Simulation summary

crystal  space group  case  theory  remark  isotropic ²⁷Al hyperfine coupling a [MHz]  axial ²⁷Al hyperfine coupling b (A∥ = a + 2b) [MHz]
wurtzite AlN  P63mc  S on N's site next to a vacancy of N, charge +1, spin 1/2, about C1 symmetry, nucleus: Al with 2 N at 1.87 to 1.88 Å and 1 S at 2.27 Å, with the most spin  DD-PBE0 on HSE06 geometries  the isotropic part lacks core polarization  287  22.4